Computed values

Y3NiAl3Ge2 (P-62m) by r²SCAN => formation energy -0.81 eV/atom